{"formula": "Al-decorated O vacancy (2 adjacent Hf replaced with 2 Al) in the vicinity of the a-HfO2-on-a-In2O3 interface", "case": "at a depth of 2.0 Å in amorphous HfO2 from interface 1", "xc": "HISS", "remark": "one site in one model; a metastable level in HSE06; a nearby site is lower; a lower state of another sort isn't counted; includes a wider rearrangement of the stack; the same calculation in HSE06 missed its lab check", "transition level above valence band of amorphous In2O3 (+1/0) [eV]": 1.89}
{"formula": "non-crystalline In–Ga–Zn oxide with [In]:[Ga]:[Zn] = 2:3:1", "case": "Ga atom (bonded to 4 O at 1.84 to 1.87 Å) (the lower in coupling of 2 such), defect-free, melt-quenched sample 5", "xc": "LAK on r2SCAN geometries", "remark": "such values missed their lab check; a learned potential made the glass", "quadrupole coupling C_Q of ⁷¹Ga [MHz]": -12.3}
{"formula": "Al3InP4", "sg": "P-43m", "case": "P-site Ge (Ge_P), atomically ordered alloy", "xc": "HSE06", "remark": "not checked against measurements", "emission width at 300 K (electron capture at charge 0) [eV]": 0.33}
{"formula": "4H-silicon carbide", "case": "vacancy–S defect pair (V_Si–S_C), on a hexagonal Si lattice site and a quasi-cubic C lattice site, total spin moment 1 μB in the +1 charge state and 2 μB in the 0 charge state", "xc": "DD-r2SCAN", "remark": "the spin is unsure; may be a broken-symmetry spin state; such values missed their lab check", "relaxation energy (charge +1, from the geometry of charge 0) [eV]": 0.41, "Huang Rhys factor (charge +1, from the geometry of charge 0)": 6.3, "effective phonon energy (charge +1, along the +1/0 configuration coordinate) [meV]": 59, "relaxation energy (charge 0, from the geometry of charge +1) [eV]": 0.33, "Huang Rhys factor (charge 0, from the geometry of charge +1)": 5.1, "effective phonon energy (charge 0, along the +1/0 configuration coordinate) [meV]": 55}
{"formula": "aqueous Si–N hydrolysis of the SiF3-NHSiH3 cluster model of SiN_x with water as the attacking species", "case": "associative route in pure H₂O, 2 explicit waters in addition to the reactants", "xc": "ωB97M-V/C-PCM//B3LYP-D4", "remark": "this method missed its lab check", "Gibbs energy of the reactant complex relative to the separated reactants (25 °C) [kJ/mol]": 22.5, "Gibbs energy of the first transition state relative to the separated reactants (Si-O forms, 25 °C) [kJ/mol]": 24.5, "Gibbs energy of the first intermediate relative to the separated reactants (adduct, 25 °C) [kJ/mol]": 10.9, "Gibbs energy of the second transition state relative to the separated reactants (Si-O forms, 25 °C) [kJ/mol]": 47.8, "Gibbs energy of the second intermediate relative to the separated reactants (adduct, 25 °C) [kJ/mol]": 45.0, "Gibbs energy of the third transition state relative to the separated reactants (Si-O breaks and H transfer, 25 °C) [kJ/mol]": 44.0}
{"formula": "HfO2", "sg": "Pca21", "case": "Ti on Hf's site next to Zr on Hf's site, charge +1, spin 1/2, about C1 symmetry, nucleus: Hf with 7 O at 2.03 to 2.26 Å, 2.26 Å from the atom with the most spin", "xc": "PBEsol on HSE06 geometries", "remark": "a lower, rearranged state exists; the electron may be partly the host's own", "net spin on the atom (in its Voronoi cell) [electrons]": -0.004}
{"formula": "amorphous Ta2O5 with 4.7 OH per nm²", "case": "reaction O-H* + O-Hf(NMe2)3* → (O)2Hf(NMe2)2* + HNMe2 (later ligand exchange; following O-H* + Hf(NMe2)4 → O-Hf(NMe2)3* + HNMe2; the grafted Hf is bonded to one O and one OH of the surface), 1.27 nm² cell", "xc": "HSE06-D3(BJ)//r2SCAN+rVV10", "remark": "r2SCAN+rVV10 missed its lab check on barriers; one patch of a glass that a learned potential made; the starting surface has a lower form", "activation barrier (from the start of the path) [eV]": 0.74, "reverse barrier (from the adsorbed products) [eV]": 1.27}
{"formula": "an interstitial N2 molecule in amorphous InGaZnO4 of low density (5.53 g/cm³)", "case": "mean over sites beside voids", "xc": "HISS", "remark": "a learned potential made the glass; not checked against measurements; a lower hop is often missed; one hop doesn't show how mobile it is", "lowest single-hop barrier (charge 0, N2 moves to another place) [eV]": 1.91}
{"formula": "fully dehydroxylated α-quartz SiO2(0001) face with surface siloxane bridges", "case": "surface Si atom (bonded to 3 O, and to N of the adsorbate; 0.5 Å below the adsorbate-free surface's top heavy atom) beside the adsorbed product of the step Hf(NEtMe)4 → Hf(NEtMe)3* + NEtMe*, 0.70 nm⁻² coverage", "xc": "r2SCAN ΔSCF on r2SCAN+rVV10 geometries", "remark": "its lab check passed, but had no case like this; the product may have lower forms", "initial-state part of the Si 2p3/2 shift (relative to the substrate's own line) [eV]": 0.65}
{"formula": "Ga interstitial at the a-SiO2/a-InGaZnO4 interface, structural model 2", "case": "d = 2.3 Å from interface 2 into a-SiO2, bonding: 5 O (q = +3), 1 O (q = +1)", "xc": "r2SCAN", "remark": "one site in one model; not converged with the cell's size; an unsure charge correction; its depth differs with its charge; the same calculation in HSE06 missed its lab check", "effective correlation energy U (charge +2) [eV]": -2.01}
{"formula": "CH2_ad on the Al3Sc(111) facet terminated by both Al and Sc and already bearing CH3 at a surface density of 8.6 nm⁻²", "case": "A = 1.16 nm²", "xc": "rev-vdW-DF2", "remark": "this method missed its lab check on clean surfaces", "formation energy (against CH4(g) and H2(g)) [eV]": 1.22, "change in adsorption energy from the clean surface (positive if weaker) [eV]": 0.82}
{"formula": "iridium oxide", "sg": "P4_2/mnm", "case": "carbon trapped by the oxygen vacancy, C with 3 Ir and 1 O neighbors", "xc": "r2SCAN", "vibrational energy ħω of C in the fixed host (lowest of three modes) [meV]": 70, "vibrational energy ħω of C in the fixed host (middle of three modes) [meV]": 90, "vibrational energy ħω of C in the fixed host (highest of three modes) [meV]": 112}